DFT results

gas-phase electron-impact process TiCl4·py + e⁻ → TiCl4 + py⁺ + 2 e⁻, py: pyridine by r2SCAN-D4//ωB97X-D3(BJ) (remark: not checked against measurements) -> thermodynamic threshold energy at 0 K 9.46 eV